DFT results

1. Bi2Sb4Se3Te6, two-dimensional structure, biaxial strain ε∥ = +2%: r2SCAN meta-GGA EA 4.7 eV
2. ordered AlTe0.5Se0.5, two-dimensional structure: DFT-LDA EA 3.9 eV
3. SnYSbTe4, two-dimensional structure: DFT (PBE) (remark: doubtful) EA 5.2 eV
4. CaH2O2, two-dimensional structure, same cell size and shape as CdH2O2: HSE06 hybrid DFT EA 0.9 eV
5. MoTeSe, sheet: r2SCAN meta-GGA EA 3.9 eV
6. SnGeSeTe, two-dimensional structure: rSCAN (remark: doubtful) EA 3.3 eV
7. ordered MoS1.5Se0.5, two-dimensional structure, biaxial strain ε∥ = +2%: DFT (PBE) (remark: doubtful) EA 4.7 eV
8. W4S3O5, two-dimensional structure: DFT (PBE) (remark: doubtful) EA 3.8 eV